crystal & method & closest atomic contact across the interface [angstrom] & interface dipole Δ [eV] \\
\hline
TiAlN$_{2}$(001) [rock salt (100)]/LiTaO$_{3}$(11$\bar{2}$0) stack & r²SCAN+rVV10 & 1.79 & -0.74 \\